First-principles data

Q: What does harmonic transition-state theory on rev-vdW-DF2 give for CH3OH* dissociation into CH3* and OH* on O-precovered Mo(110) (10.7 O/nm²) (1.12 nm² cell) (remark: this method missed its lab check on clean surfaces' barriers; the layer has a lower arrangement that the search missed)?
A: The log₁₀ of the forward rate constant k_f (s⁻¹) at 200 °C is 0.7, the log₁₀ of the forward rate constant k_f (s⁻¹) at 300 °C is 3.0, the log₁₀ of the forward rate constant k_f (s⁻¹) at 400 °C is 4.6, the lg(k_rev/s⁻¹) at 300 °C, site-normalised, unit coverages is -9.0 and the base-10 logarithm of the reaction probability per incident gas molecule at 300 °C, if not blocked by the layer is -5.0.

Q: What does harmonic transition-state theory on rev-vdW-DF2 give for the reaction SiHCl3* → SiCl3* + H* on Co/Si-terminated CoSi(100) precovered with 0.6 iPr-dad per nm² (1.56 nm² cell, iPr-dad: 1,4-diisopropyl-1,4-diazabutadiene) (remark: this method missed its lab check on clean surfaces' barriers; may be too fast, as any rise to the separated fragments isn't counted)?
A: The log₁₀ of the forward rate constant k_f (s⁻¹) at 200 °C is 10.9, the log₁₀ of the forward rate constant k_f (s⁻¹) at 300 °C is 11.3, the log₁₀ of the forward rate constant k_f (s⁻¹) at 400 °C is 11.6 and the base-10 logarithm of the reaction probability per incident gas molecule at 300 °C, if not blocked by the layer is 0.0.

Q: What does HSE06 give for a Si dangling bond (backed by two O and one Si) with added Br near the interface of SiO2 on Si0.75Ge0.25(110) strained to Si (1.4 Å into the amorphous SiO2 from interface 1) (remark: one site in one model; the site was built around H, so may be tight; a lower structure may be missing; not checked against measurements)?
A: The binding energy of Br relative to a free Br atom (positive if bound), charge state 0 before and after binding is 3.14 eV, the energy cost of removing the bound Br as a free atom with the Fermi energy at the valence band edge E_v of Si0.75Ge0.25 is 2.79 eV, the BE w.r.t. free Br atom (positive = bound, midgap E_F in Si0.75Ge0.25) is 3.14 eV and the Br binding energy E_b (free-atom reference, positive if bound, E_F at the Si0.75Ge0.25 CBM) is 3.14 eV.

Q: What does HSE06-D3(BJ)//r2SCAN+rVV10 give for the etch step (*O)3Si(OH) + H2O(g) → (*O)2Si(OH)2 + *OH (H2O breaking the Si-O back bond, with a neighbouring group of the surface as the proton's relay) on α-quartz SiO2(10-10) with a vicinal silanol density of 7.6 nm⁻² (1.31 nm² cell)?
A: The theoretical E_gap (thin slab, incl. surface states, before reaction) is 7.54 eV, the energy of the highest occupied state of the initial slab, referenced to vacuum is -9.41 eV, the lowest unoccupied level of the slab relative to the vacuum level before reaction is -1.87 eV and the theoretical band gap of the thin slab with adsorbed products, including surface states is 7.36 eV.

Q: What does HSE06 give for Al on Si's site next to a vacancy of N in β-Si3N4 (space group P63/m) (on the N site with 3 Si neighbours at a mean 1.74 Å, net spin 1 μB at charge -1 and 0 μB at charge -2) (remark: the pair isn't bound at some charges)?
A: The double acceptor level (-2/-1) above E_v is 3.88 eV and the double acceptor level (-2/-1) below E_c is 1.88 eV.

Q: What does harmonic transition-state theory on RPBE//rev-vdW-DF2 give for the reaction Cu(hfac)* → Cu* + hfac* on Al/Cu-terminated η2-CuAl(001) (axes b < c < a) (hfac: hexafluoroacetylacetonate)?
A: The log₁₀ of the forward rate constant k_f (s⁻¹) at 200 °C is 5.6, the log₁₀ of the forward rate constant k_f (s⁻¹) at 300 °C is 6.8, the log₁₀ of the forward rate constant k_f (s⁻¹) at 400 °C is 7.7 and the lg(k_rev/s⁻¹) at 300 °C, site-normalised, unit coverages is 6.7.

Task: estimate the PBEsol result for one Ag adatom at the A step of Zr(0001), the step with a square microfacet (remark: the same calculation in r2SCAN+rVV10 missed its lab check on metal adatoms).
Answer: E_ad at the lower side of the step edge (isolated-atom reference, negative = stable) -3.682 eV

Q: What does r2SCAN ΔSCF on r2SCAN+rVV10 geometries give for a C atom (bonded to 3 H and N; C-N 1.45 Å; one of 4 alike) of intact adsorbed HfCp(NMe2)3 on hydroxylated (0001) slab of wurtzite ZnO (bridging OH: 5.6 nm⁻²) (coverage 0.92 per nm²) (remark: not checked against measurements; the slab has an unscreened polarization field; partly dissociated, with a bond stretched by over 18%; a bond of the surface opens)?
A: The ΔBE(C 1s) vs. C bonded to 3 H and 1 N in HfCp(NMe2)3(g) is -2.89 eV, the initial-state contribution to the C 1s core-level shift relative to C bonded to 3 H and N in gas-phase HfCp(NMe2)3 is -2.04 eV and the electronic relaxation component of the C 1s core-electron binding energy (CEBE) shift from C coordinated by 3 H and one N in gas-phase (C5H5)Hf[N(CH3)2]3 is -0.85 eV.

Task: estimate the optB86b-vdW on r2SCAN geometries result for Ag on N's site in Ti2AlN (space group P63/mmc) (remark: not checked against measurements).
Answer: heat of solution of silver (references: bulk Ag, N2) 9.86 eV

Task: estimate the HISS result for substitutional phosphorus on the carbon site paired with a hydrogen interstitial in 4H-silicon carbide (on the quasi-cubic site of C, net spin 1 μB at charge +1 and 0 μB at charge 0, in a metastable form at charge +1) (remark: one charge is never the lowest (negative U); such barriers missed their lab check, and real ones can be far lower).
Answer: E_b,n (classical, CC diagram, q = +1 before capture) 1.28 eV, Marcus electron-capture barrier, q = +1 1.83 eV, classical thermal barrier for hole capture from the 1D configuration-coordinate model, starting charge state 0 0.00 eV and Marcus hole-capture barrier, q = 0 0.00 eV

Task: estimate the r2SCAN result for substitutional palladium on the zinc site in ordered ZnSe0.25S0.75 (space group P-43m, cubic) (an ordered alloy).
Answer: Bader charge on Pd for defect charge state q = 0 0.43 e, Bader charge on Pd for defect charge state q = -1 0.23 e and Bader charge on Pd for defect charge state q = -2 -0.06 e

Q: What does optB88-vdW//rev-vdW-DF2 give for RuCl2(CO)3 adsorbed on Al-terminated RuAl(100) precovered with 14.9 Al per nm² (1.07 nm² cell) (remark: the same calculation in rev-vdW-DF2 missed its lab check on clean surfaces; it may split as it lands; an adsorbed state may be short-lived; the layer is metastable)?
A: The change in adsorption energy relative to the clean surface (positive = weaker binding) is -0.01 eV.

Task: estimate the r2SCAN result for substitutional yttrium on the titanium site in anatase (titanium dioxide) (net spin 2 μB at charge +1 and 1 μB at charge 0) (remark: the same atoms are lower as another defect; the host also self-traps holes; such energies were too low in their lab check).
Answer: optical ionization energy (vertical) for hole detrapping from charge +1 1.31 eV

Q: What does r2SCAN give for an O atom (bonded to 2 In and 2 Zn at 1.98 to 2.12 Å) in amorphous In-Zn oxide (In:Zn = 1:3) (defect-free, quenched sample 5) (remark: such values missed their lab check; a learned potential made the glass)?
A: The NQCC C_Q for ¹⁷O is -2.17 MHz and the quadrupolar asymmetry is 0.32.

Task: estimate the r2SCAN on HSE06 geometries result for substitutional iron on the gallium site paired with substitutional germanium on the gallium site in hexagonal gallium nitride (charge 0, spin 2, about C1 symmetry).
Answer: integrated spin density summed over all Fe sites 3.55 electrons, integrated spin density summed over all Ga sites 0.08 electrons, integrated spin density summed over all Ge sites 0.00 electrons and integrated spin density summed over all N sites 0.37 electrons

Task: estimate the PBEsol on r2SCAN geometries result for substitutional germanium on the silicon site in NiSi2 (nickel disilicide) (space group Fm-3m, cubic) (remark: not checked against measurements).
Answer: defect formation energy of dissolved Ge, chemical potentials fixed by bulk Ge and bulk Si 0.49 eV

Q: What does r2SCAN give for a metal with a share of the trapped electrons at interstitial H (charge -1; with two electrons trapped on metals) in low-density amorphous InGaZnO4 (5.24 g/cm³) (remark: such values missed their lab check; a learned potential made the glass; most sites include a lasting rearrangement of the glass; most sites are probably less stable than at charge +1)?
A: The average magnitude of C_Q(⁷¹Ga) over 11 such Ga sites is 22.3 MHz, the lowest gallium-71 quadrupolar coupling magnitude C_Q across 11 sites where the atom is gallium is 12.1 MHz, the largest magnitude of the ⁷¹Ga quadrupole coupling constant C_Q over 11 sites where the metal is Ga is 35.0 MHz and the 1σ spread in the absolute ⁷¹Ga quadrupole coupling constant C_Q across 11 sites where the atom is Ga is 8.1 MHz.

Task: estimate the rev-vdW-DF2 result for Sc(Me-amd)Cp2 adsorbed on Al/Sc-terminated Al3Sc(111) precovered with 10.3 Sc per nm² (2.03 nm² cell, Me-amd: N,N'-dimethylacetamidinate) (remark: this method missed its lab check on clean surfaces; the program warned about an electronic state; an adsorbate's ring lies on the surface, and has nearly left its metal; an adsorbed state may be short-lived; it may split as it lands; it binds differently on the clean surface).
Answer: change in adsorption energy relative to the clean surface (positive = weaker binding) -2.93 eV

Task: estimate the r2SCAN result for Zn on Al's site next to a vacancy of Al in wurtzite AlN (space group P63mc) (net spin 2 μB at charge -2 and 1 μB at charge -3, in a metastable form at charge -3) (remark: the pair isn't bound at some charges).
Answer: ΔQ (-2/-3) 0.99 amu^½ Å and maximum displacement of any atom between the q = -2 and q = -3 geometries 0.10 Å

Q: What does LAK on r2SCAN geometries give for an O atom (bonded to 1 In, 1 Ga and 1 Zn; 2.82 Å from the defect) at an O vacancy (charge 0; the missing O was bonded to 3 Ga; nearest metals Ga at 1.4 Å, Ga at 1.7 Å, Ga at 2.4 Å, Ga at 3.5 Å and In at 3.6 Å) in amorphous indium gallium zinc oxide with an atomic ratio of In:Ga:Zn = 1:4:1 (remark: such values missed their lab check; a learned potential made the glass)?
A: The NQCC C_Q for ¹⁷O is 5.09 MHz.

Task: estimate the LAK with a full core hole on r2SCAN geometries result for an O atom (of a hydroxyl; neighbours In at 2.12 Å (which has 6 O), In at 2.26 Å (6 O); H at 0.976 Å; 0.98 Å from the defect) at interstitial H (charge +1; as a hydroxyl; nearest metals Ga at 2.5 Å, In at 2.6 Å, In at 2.7 Å, In at 2.8 Å and In at 2.8 Å) in amorphous indium gallium zinc oxide with an atomic ratio of In:Ga:Zn = 3:2:1 (1 eV broadening, energy scale calibrated to ZnO's measured peak) (remark: such values missed their lab check; a learned potential made the glass).
Answer: O K-edge absorption threshold (taken at a cross-section of 0.25 Mb) 533.61 eV, absorption-weighted mean photon energy ⟨E⟩ at the O K edge from 528 to 548 eV 539.42 eV, energy of the 1st of 3 peaks in the oxygen K-edge X-ray absorption spectrum 536.4 eV, energy of the 2nd of 3 maxima in the oxygen K-edge X-ray absorption spectrum 539.7 eV and position of the 3rd of 3 oxygen K-edge X-ray absorption peaks 546.6 eV

Task: estimate the r2SCAN ΔSCF on r2SCAN+rVV10 geometries result for an N atom (in C8H24N4Ta; bonded to 2 C and Ta; one of 4 alike) of the adsorbed product of the step O-H* + Ta(NMe2)5 → O-Ta(NMe2)4* + HNMe2 on (OH + H)/Ge(100)-(2×1) (one pair per dimer, all OH on one side of the row) (coverage 0.78 per nm²) (remark: its lab check passed, but had no case like this; the product may have lower forms).
Answer: binding energy E_b of the nitrogen 1s level with respect to the vacuum level of the surface without adsorbates (calibrated to one measured line) 402.50 eV

Q: What does RPBE//r2SCAN+rVV10 give for the removal of one surface atom as NO(g) on initially clean NbN(100) with 10.3 nm⁻² N exchanged for O (0.78 nm² cell) (remark: not checked against measurements; a rebuilt layer, which a real surface needn't reach; an upper bound; r2SCAN+rVV10's magnetism here may be an artefact)?
A: The E_removal (easiest site found, any ligands from the surface) is 8.42 eV.

Task: estimate the r2SCAN result for Ti migration by the interstitial mechanism in rutile GeO2 (space group P42/mnm) (path: the lowest for long-range travel along one line, charge +2) (remark: a rival form or path lies close; a doubtful electronic state; not checked against measurements).
Answer: diffusion barrier at -1.5% volume change under isotropic (hydrostatic) strain 1.839 eV, diffusion barrier at +1.5% volume change under isotropic (hydrostatic) strain 2.020 eV, E_m at -2% biaxial (001) in-plane strain 1.862 eV, migration energy at -1% strain under uniaxial stress along [100], most favorable orientation 1.891 eV and migration energy at +1% strain under uniaxial stress along [100], most favorable orientation 1.884 eV